| formula | symmetry | functional | volume [Å³ per atom] |
|---|---|---|---|
| ZnIn2GeN4 | I-42m | r²SCAN | 13 |